DFT results

HSE06 on r2SCAN geometries run on GaAs (F-43m), Ga vacancy at the As core of the Frank partial of vacancy type, Burgers vector 1/3⟨111⟩, line along ⟨110⟩, fault plane (111), lowest core structure found, one defect per 16.0 Å of line (remark: the same calculation in r2SCAN missed its lab check in Si; includes the potential of a charged line, which depends on the cell; may include the metastable core's own relaxation) finished: defect–dislocation binding energy at midgap EF, q = -1 at the core and q = -2 in the bulk, positive for attraction = 2.81 eV, binding energy to the dislocation in charge state -1 (positive = attractive) = 3.09 eV, binding energy to the dislocation in charge state -3 (positive = attractive) = 1.93 eV
r2SCAN run on SiC (P63mc, hexagonal), He interstitial at the C-core 90° basal Shockley partial dislocation, 4H polytype, Burgers vector 1/3⟨1-100⟩, line along ⟨11-20⟩, glide plane (0001), core structure: glide set, with the single-period reconstruction, one defect per 12.3 Å of line (remark: this method missed its lab check in Si; the clean core has a lower form, which was corrected for) finished: Eb to the dislocation (Eb > 0 attractive), EF − E_VBM = 0.51 eV = 0.68 eV, Eb to the dislocation (Eb > 0 attractive), EF − E_VBM = 2.07 eV = 0.68 eV
r2SCAN run on ZnS (F-43m, cubic), Cl replacing S at a full screw dislocation, Burgers vector 1/2⟨110⟩, line along ⟨110⟩, core structure: shuffle set, in the middle of a six-membered ring, one defect per 15.2 Å of line (remark: this method missed its lab check in Si; the core shifts or is rebuilt, so it depends on the defects' spacing) finished: binding energy to the dislocation in charge state +1 (positive = attractive) = 0.60 eV
r2SCAN run on C (Fd-3m, cubic), cobalt replacing carbon at the Shockley partial of 30° character, Burgers vector 1/6⟨112⟩, line along ⟨110⟩, glide plane (111), core structure: glide set, with its core atoms paired along the line, one defect per 10.1 Å of line (remark: this method missed its lab check in Si) finished: Eb to the dislocation (Eb > 0 attractive), EF − E_VBM = 0.07 eV = 1.55 eV, Eb to the dislocation (Eb > 0 attractive), EF − E_VBM = 4.16 eV = 3.29 eV
r2SCAN run on Si (Fd-3m), Nb on Si's site at the 90° Shockley partial, Burgers vector 1/6⟨112⟩, line along ⟨110⟩, glide plane (111), core structure: glide set, with the double-period reconstruction, one defect per 15.4 Å of line (remark: this method missed its lab check) finished: Eb to the dislocation (Eb > 0 attractive), EF − E_VBM = 0.07 eV = 1.26 eV, Eb to the dislocation (Eb > 0 attractive), EF − E_VBM = 0.59 eV = 1.27 eV
HSE06 on r2SCAN geometries run on GaN (P63mc, hexagonal), N interstitial at the perfect 1/3⟨11-20⟩(0001) screw dislocation, Burgers vector 1/3⟨11-20⟩, line along ⟨11-20⟩, core structure: shuffle set, in the middle of a six-membered ring, one defect per 12.7 Å of line (remark: the same calculation in r2SCAN missed its lab check in Si) finished: Eb to the dislocation (Eb > 0 attractive), EF − E_VBM = 0.16 eV = 3.36 eV, Eb to the dislocation (Eb > 0 attractive), EF − E_VBM = 2.98 eV = 3.74 eV
r2SCAN run on GaSb (F-43m), Si on Ga's site at the Ga core of the 30° Shockley partial, Burgers vector 1/6⟨112⟩, line along ⟨110⟩, glide plane (111), core structure: glide set, with its core atoms paired along the line, one defect per 17.3 Å of line (remark: this method missed its lab check in Si; includes the potential of a charged line, which depends on the cell) finished: binding energy to the dislocation in charge state +1 (positive = attractive) = 0.52 eV
PBEsol run on Zr (P63/mmc, hexagonal), substitutional Ir on the Zr site at a prismatic ⟨a⟩ edge dislocation, Burgers vector 1/3⟨11-20⟩, line along [0001], glide plane (1-100), one defect per 10.2 Å of line (remark: the same calculation in r2SCAN missed its lab check in other metals) finished: defect–dislocation interaction energy, with attraction counted as positive = 1.25 eV
PBEsol run on Ta (Im-3m, cubic), F interstitial at the 1/2⟨111⟩ edge dislocation, Burgers vector 1/2⟨111⟩, line along ⟨112⟩, glide plane (110), one defect per 8.0 Å of line (remark: the same calculation in r2SCAN missed its lab check) finished: defect–dislocation interaction energy, with attraction counted as positive = 0.95 eV
HSE06 on r2SCAN geometries run on CdTe (F-43m, cubic), interstitial hydrogen at the 30° Shockley partial with an tellurium core, Burgers vector 1/6⟨112⟩, line along ⟨110⟩, glide plane (111), lowest core structure found, one defect per 18.5 Å of line (remark: the same calculation in r2SCAN missed its lab check in Si; includes the potential of a charged line, which depends on the cell) finished: Eb to the dislocation (Eb > 0 attractive), EF − E_VBM = 0.82 eV = 1.23 eV, Eb to the dislocation (Eb > 0 attractive), EF − E_VBM = 1.46 eV = 0.99 eV
HSE06 on r2SCAN geometries run on BAs (F-43m), Ge on As's site at the As core of the 90° Shockley partial, Burgers vector 1/6⟨112⟩, line along ⟨110⟩, glide plane (111), core structure: glide set, with the double-period reconstruction, one defect per 13.5 Å of line (remark: the same calculation in r2SCAN missed its lab check in Si; the clean core has a lower form, which was corrected for; includes the potential of a charged line, which depends on the cell) finished: Eb to the dislocation (Eb > 0 attractive), EF − E_VBM = 0.13 eV = 1.22 eV, Eb to the dislocation (Eb > 0 attractive), EF − E_VBM = 0.89 eV = 1.22 eV
r2SCAN run on InP (F-43m, cubic), silicon on the indium sublattice at the In core of an undissociated 60° perfect dislocation, Burgers vector 1/2⟨110⟩, line along ⟨110⟩, glide plane (111), core structure: glide set, with a 5/7 ring and a single period, one defect per 16.7 Å of line (remark: this method missed its lab check in Si; includes the potential of a charged line, which depends on the cell) finished: binding energy to the dislocation in charge state +1 (positive = attractive) = 0.62 eV
HSE06 on r2SCAN geometries run on ZnTe (F-43m, cubic), interstitial sodium at the 30° Shockley partial with an tellurium core, Burgers vector 1/6⟨112⟩, line along ⟨110⟩, glide plane (111), lowest core structure found, one defect per 17.3 Å of line (remark: the same calculation in r2SCAN missed its lab check in Si; includes the potential of a charged line, which depends on the cell) finished: Eb to the dislocation (Eb > 0 attractive), EF − E_VBM = 0.5 eV = 1.33 eV, Eb to the dislocation (Eb > 0 attractive), EF − E_VBM = 2.08 eV = 0.96 eV
r2SCAN on PBEsol geometries run on W (Im-3m), Rh on W's site at the ⟨100⟩ edge dislocation, Burgers vector ⟨100⟩, line along ⟨011⟩, glide plane (011), one defect per 8.9 Å of line (remark: this method missed its lab check) finished: defect–dislocation interaction energy, with attraction counted as positive = 1.97 eV
r2SCAN run on GaP (F-43m), Ni on Ga's site at the Ga core of the 90° Shockley partial, Burgers vector 1/6⟨112⟩, line along ⟨110⟩, glide plane (111), core structure: glide set, with the double-period reconstruction, one defect per 15.4 Å of line (remark: this method missed its lab check in Si) finished: Eb to the dislocation (Eb > 0 attractive), EF − E_VBM = 0.45 eV = 1.18 eV, Eb to the dislocation (Eb > 0 attractive), EF − E_VBM = 1.27 eV = 0.17 eV
PBEsol run on Au (Fm-3m, cubic), substitutional Fe (Au site) at the 1/2⟨110⟩ dislocation of 60° character, Burgers vector 1/2⟨110⟩, line along ⟨110⟩, glide plane (111), one defect per 8.7 Å of line (remark: the same calculation in r2SCAN missed its lab check in other metals) finished: defect–dislocation interaction energy, with attraction counted as positive = 0.08 eV
r2SCAN run on AlN (P63mc, hexagonal), C substituting for Al at a mixed (a+c) threading dislocation, Burgers vector 1/3⟨11-23⟩, line along [0001], glide plane (1-100), lowest core structure found, one defect per 10.0 Å of line (remark: this method missed its lab check in Si; may not be converged with the cell's size) finished: Eb to the dislocation (Eb > 0 attractive), EF − E_VBM = 0.9 eV = 4.46 eV, Eb to the dislocation (Eb > 0 attractive), EF − E_VBM = 3.58 eV = 5.25 eV
HSE06 on r2SCAN geometries run on ZnO (P63mc, hexagonal), Al substituting for Zn at a mixed (a+c) threading dislocation, Burgers vector 1/3⟨11-23⟩, line along [0001], glide plane (1-100), lowest core structure found, one defect per 10.4 Å of line (remark: the same calculation in r2SCAN missed its lab check in Si; the core shifts or is rebuilt, so it depends on the defects' spacing; may not be converged with the cell's size) finished: binding energy to the dislocation in charge state +1 (positive = attractive) = 0.49 eV